Calculated properties

Task: estimate the transition-state theory on rev-vdW-DF2//r²SCAN+rVV10 result for the etch step (*O)SiF3 + H2O(g) → *OH + SiF3(OH)(g) (H2O breaking the last Si-O back bond; once the site has reacted with 2 HF) on hydroxylated α-quartz SiO2(10-10) with 7.6 vicinal silanols nm⁻² (1.31 nm² supercell) (remark: r2SCAN+rVV10 missed its lab check on barriers).
Answer: log10 of the reaction rate per free site in s⁻¹ from the gas phase at 1 Torr and 25 °C -7.1, log10 of the reaction rate per free site in s⁻¹ from the gas phase at 1 Torr and 250 °C -3.6, log10 of the reaction rate per free site in s⁻¹ from the gas phase at 1 Torr and 600 °C -1.6, log10(k/s⁻¹) for barrier crossing from the adsorbed state at 25 °C -6.6, log10(k/s⁻¹) for barrier crossing from the adsorbed state at 250 °C 1.3 and log10(k/s⁻¹) for barrier crossing from the adsorbed state at 600 °C 5.4

Q: What does transition-state theory on r²SCAN+rVV10 give for the etch step (*Ge)2(*GeH)GeBr + HF(g) → (*Ge)2GeBrF + *GeH2 (HF breaking the Ge-Ge dimer bond) on H-Ge(100) surface (2×1, 1 H on each dimer atom) (1.28 nm² supercell) (remark: this method missed its lab check on barriers)?
A: The log10 of the reaction rate per free site in s⁻¹ from the gas phase at 1 Torr and 25 °C is -16.4, the log10 of the reaction rate per free site in s⁻¹ from the gas phase at 1 Torr and 250 °C is -8.0, the log10 of the reaction rate per free site in s⁻¹ from the gas phase at 1 Torr and 600 °C is -3.4, the log10(k/s⁻¹) for barrier crossing from the adsorbed state at 25 °C is -12.7, the log10(k/s⁻¹) for barrier crossing from the adsorbed state at 250 °C is -1.9 and the log10(k/s⁻¹) for barrier crossing from the adsorbed state at 600 °C is 3.8.